At the r²SCAN on r²SCAN+rVV10 geometries level, a surface Co atom (bonded to H and 9 Co; level with the adsorbate-free surface's top heavy atom; one of 2 alike) beside reacted SiH4 (split into SiH3 (on Co) and H (on Co)) on bare (0001)-oriented cobalt surface (adsorbate coverage of 1.19 per nm²) (remark: other products may be lower) shows a Co Bader charge (ground state) of 0.07 e, an atoms-in-molecules (AIM) charge on Co with the core vacancy present and its charge counted of -0.06 e, a site-resolved Co spin moment in the electronic ground state of 1.84 Bohr magnetons and a local spin magnetic moment on Co in the core-hole state of 0.48 Bohr magnetons.